First-principles data

| compound | space group | case | functional | result |
|---|---|---|---|---|
| Hf1 N8 Ti1 Zr6 | P2/m, no. 10 | - | AM05 | density of states N(E) averaged over approximately EF ± 0.4 eV 0.339 states/eV per atom |
| O6 Pb2 Ta1 Ti1 | P4/mmm, no. 123 | uniaxial strain ε = -0.8% along [110] | PBE | mean lateral strain ε_lat 0.298 % |
| SrMnS3 | P63mc | - | LDA | largest single-site spin moment (m_max) 2.640 μB |
| layered LiMoO2 | R-3m | - | PBE | volume 9.2 Å3/atom |